Calculated properties

Crystal	Space group	Case	Functional	Remark	VBM depth below vacuum [eV]
In2Cr3O12	P21/c	(001) surface, no spin	DFT (r2SCAN)	-	8.17
ThSiS₄ (100)	P2₁/c	-	DFT (PBEsol)	-	6.48
ordered inverse spinel magnesium indium oxide (110)	P4₁22	-	DFT (r2SCAN)	-	6.11
calcium peroxide (10-1)	C2/c	-	DFT (r2SCAN)	-	5.02
In₂GeTe₆ (10-1)	C2/c	-	r2SCAN+rVV10	-	5.43
PbSn₂I₆ (0001)	P-31m	-	DFT (r2SCAN)	-	6.18
Cs₃Ag₃Sb₂ (0001)	R-3m	-	r2SCAN+rVV10	-	2.71
CuMg(OH)₄ (101)	C2/c	-	r2SCAN+U+rVV10	-	5.50
NaCaGd₂AlTiO₈ (001)	P-42₁m	-	DFT (r2SCAN)	-	4.40
LaDy5Al6O18	Pmc21	(010) surface	DFT (r2SCAN)	4f levels left out	6.40
cesium tetrachloromercurate (001)	Pnma	-	r2SCAN+rVV10	-	6.18
AcTaO₄ (010)	Cmc2₁	-	DFT (r2SCAN)	-	6.48
lead fluorobromide (001)	P4/nmm	-	r2SCAN+rVV10	-	7.44
FeAs₂O₄ (110)	P4₂/mbc	-	r2SCAN+U+rVV10	-	5.83
MgZnSeS (11-20)	P3m1	-	DFT (r2SCAN)	-	6.18
Rb₂PdGeO₄ (001)	P2₁	-	DFT (r2SCAN)	-	3.48
BaSnSeS	P21/c	(010) surface	r2SCAN+rVV10	-	3.81
tungsten(III) oxide (01-12)	R-3c	-	r2SCAN+U	-	4.20
SiAs₂Te₄ (100)	P4₂/m	-	r2SCAN+rVV10	-	4.73
germanium arsenide (100)	C2/m	-	DFT (r2SCAN)	-	5.39
sarcopside-type Ni3(PO4)2	P21/c	(100) surface	r2SCAN+U	-	8.12
Tl₂Cd₃ZnO₄(BO₃)₂ (201)	Pbam	-	DFT (r2SCAN)	-	5.92
ZnScGaO₄ (001)	P2/m	-	DFT (r2SCAN)	-	6.99
Ca₂MgMoO₆ (110)	P-1	-	DFT (r2SCAN)	-	5.22